Calculated properties

Within HSE06 (relaxed in HSE06), a substitutional chlorine impurity (Cl_O) in amorphous In-Ga-Zn-O of composition In:Ga:Zn = 3:2:1 (remark: a learned potential made the glass; not checked against measurements; some of the neutral vacancies are shallow in r2SCAN, and may ionise in a larger cell) is found to have a standard deviation over sites of the Fermi level, counted upwards from the conduction band minimum, at which the ion takes two electrons and parts into a neutral O vacancy and a distant ion (charge +1) of 0.30 eV.
A Zn atom (bonded to 5 O; 3.70 Å from the defect) at an O vacancy holding one H (charge +1; as H on metal; the missing O was bonded to 5 Zn; nearest metals Zn at 1.9 Å, Zn at 2.0 Å, Zn at 2.1 Å, Zn at 2.4 Å and Zn at 2.5 Å) in non-crystalline In-Zn oxide of metal composition In:Zn = 1:2 was studied in HSE06 on r2SCAN geometries (remark: such values missed their lab check; a learned potential made the glass), where its ⁶⁷Zn quadrupolar coupling constant C_Q equals -33.4 MHz.
the initial intermediate in aqueous-phase Si–Ge bond breaking by NH2O⁻ in the SiH2(OH)–GeH3 cluster model of SiGe (3 further explicit waters, etchant at 1 mol/L, associative path; at this point: adduct) was studied in ωB97M-V/SMD//B3LYP-D4, where its Si–Ge(leaving group) Wiberg bond index equals 0.90, its IAO atomic charge at the Si centre equals 0.94 e and its IAO charge on the leaving Ge equals 0.09 e.
Within ωB97M-V/SMD//B3LYP-D4, aq. Cl2 oxidation of Ga(OH)2(H2O)-AsH2 (Ga-As bond, GaAs cluster model) (explicit solvation by 3 extra waters, 1 molar etchant, oxidation in more than one elementary step) (remark: this method missed its lab check; no saddle was found, so a constrained structure stands in for it; in ωB97M-V/SMD it lies below a neighboring minimum, so is no barrier from that side; includes the metal's uptake of water; the metal may hold too few waters) is found to have a first transition-state Gibbs energy relative to separated reactants for As–Cl formation and Cl–Cl dissociation at 25 °C of 7.1 kJ/mol.
A Ga atom (with a share of the trapped electrons; neighbours O at 1.84, 1.86 and 1.95 Å; nearest metal Ga at 2.41 Å; 2.73 Å from the defect) at interstitial H (charge -1; as a hydroxyl; nearest metals Ga at 2.3 Å, Zn at 2.6 Å, Zn at 2.7 Å, Ga at 2.7 Å and Ga at 3.4 Å) in amorphous Ga-Zn oxide (Ga:Zn = 1:5) was studied in r2SCAN (remark: a learned potential made the glass; metals trap two of the electrons, and in HSE06 such forms are almost never as stable as charge +1), where its excess s-electron population in the atomic sphere over that of the same atom in the absence of the defect equals 0.10.
CH3NCH2* dissociating to CH3NCH* + H* on Al/Cu-terminated θ-CuAl2(101) was studied in harmonic transition-state theory on RPBE//rev-vdW-DF2, where its log10 of the forward rate constant in s⁻¹ at 200 °C equals 5.1, its log10 of the forward rate constant in s⁻¹ at 300 °C equals 6.7, its log10 of the forward rate constant in s⁻¹ at 400 °C equals 7.8, its log10 of the reverse rate constant in s⁻¹ at 300 °C, per site at unit coverages equals 6.9 and its log10 of the reaction probability per incident gas molecule at 300 °C equals -5.9.
Within LAK on r2SCAN geometries, AlN (hexagonal, P63mc) with 2.78% As occupancy on the N site (1.3×10²¹ cm⁻³) (periodic dopants in charge state q = 0, undoped lattice parameters from r2SCAN, w/o SOC) (remark: not checked against measurements) is found to have a number of free charge carriers in the host bands per impurity atom of 0.00.
Within r2SCAN+rVV10, an N atom (in C6H18N3Ti; bonded to 2 C and Ti; accepting an H bond from O; one of 3 alike) of the adsorbed product of the step O-H* + Ti(NMe2)4 → O-Ti(NMe2)3* + HNMe2 on hydroxylated hexagonal La2O3(0001) surface at a coverage of 10.0 OH nm⁻² (adsorbed at a surface density of 0.83 × 10¹⁴ per cm²) (remark: one of several forms of this termination; the surface is metastable, as it has a lower form; the product may have lower forms) is found to have a N–C bond length of 1.45 Å, a N–Ti bond length of 1.99 Å, a H···acceptor distance of the hydrogen bond accepted from O of 1.93 Å and a vertical offset Δz from the highest non-H atom of the pre-adsorption surface of 2.3 Å.
the gas-phase reaction ReF6 + H2O2 → Re(OOH)F5 + HF was studied in ωB97X-D3(BJ), where its entropy of the doublet transition state relative to the separated reactants at 298 K and 1 bar equals -163.9 J/(mol K) and its ΔZPVE from the separated reactants to the doublet TS equals 3.9 kJ/mol.
A vanadium substitutional on Ti in anatase titanium(IV) oxide [No. 141] (N↑ − N↓ equivalent to 1 μB at q = +2 and 0 μB at q = +1) was studied in HISS (remark: the same atoms are lower as another defect; such values missed their lab check), where its emission FWHM at 0 K for electron capture in charge state +2 equals 0.65 eV.
a free-standing (011) film of 8 cation layers cut from polar orthorhombic (Pca21) Hf0.5Zr0.5O2 (polar axis c, Hf and Zr in alternate planes, with 1 × (O added as a peroxide) on each face per 37 Å² cell, faces named by its polarization as cut) was studied in r2SCAN+rVV10 (remark: not checked against measurements; the film left that phase as it relaxed, and what it became depends on the search), where its ⟨M–O⟩ bond length of 3-coordinated O at the negative polar (P⁻) termination equals 2.11 Å, its average Bader charge of 3-fold cation-coordinated oxygen at the negatively polarized surface equals -1.30 e, its mean bond length of peroxide O bound to 2 cations (at the polarization's negative face) equals 2.21 Å and its mean Bader charge of peroxide O bound to 2 cations (at the polarization's negative face) equals -0.69 e.
Within r2SCAN ΔSCF on r2SCAN+rVV10 geometries, a Cl atom (in AlCl2; bonded to Al) of the adsorbed product of the step AlCl3 → AlCl2* + Cl* on clean W(110) (adsorbed at a surface density of 0.88 × 10¹⁴ per cm²) (remark: not checked against measurements; the product may have lower forms) is found to have a Cl 2p3/2 BE shift (after adding the work function of the surface without adsorbates, reference: Cl attached to Al in AlCl3 vapor) of -3.12 eV, a Cl 2p3/2 BE shift, initial-state part (adsorbate-free surface WF added, reference: Cl bonded to Al in gas-phase AlCl3) of -0.84 eV and a Cl 2p3/2 BE shift due to final-state effects, referenced to Cl bound to Al in AlCl3 vapor (WF of the adsorbate-free surface added to the BE) of -2.28 eV.
Within r2SCAN on r2SCAN+rVV10 geometries, a surface Si atom (bonded to 4 O, and to Co of the adsorbate; 1.5 Å below the adsorbate-free surface's top heavy atom) beside intact adsorbed CoCp(CO)2 on dehydrated amorphous SiO2 surface exposing strained silicon atoms and bearing 1.4 free OH groups per square nanometer (adsorbed at a surface density of 0.69 × 10¹⁴ per cm²) (remark: one small patch, and a learned potential made the glass; the surface is metastable, as it has a lower form; at best metastable, as a reacted form is lower) is found to have a ground-state Bader charge of Si of 2.99 e and an atoms-in-molecules (AIM) charge on Si with the core vacancy present and its charge counted of 2.81 e.
gaseous SbCl3(OH2) (name: aquatrichloroantimony) was studied in binary-encounter-Bethe (BEB) theory on G0W0 levels//ωB97X-D3(BJ) (remark: this method missed its lab check), where its maximum of the total ionization cross section σ_ion(E) for electron collisions equals 17.1 Å².
Within LAK on r2SCAN geometries, an O atom (bonded to 4 In; 2.47 Å from the defect) at interstitial H (charge -1; as H on metal; nearest metals Ga at 1.7 Å, In at 1.9 Å, Ga at 3.0 Å, In at 3.2 Å and In at 3.4 Å) in non-crystalline In-Ga oxide of metal composition In:Ga = 2:1 (remark: such values missed their lab check; a learned potential made the glass; the structure isn't a minimum in HSE06; usually not the lowest form at this charge) is found to have a ¹⁷O C_Q of -2.37 MHz.
the gas-phase ion-pair formation e⁻ + La(SiMe3)Cl2 → La(SiMe3)Cl⁺ (rearranged) + Cl⁻ + e⁻ was studied in CCSD(T)//ωB97X-D3(BJ) (remark: not checked against measurements), where its thermochemical reaction threshold ΔE(0 K) equals 7.09 eV.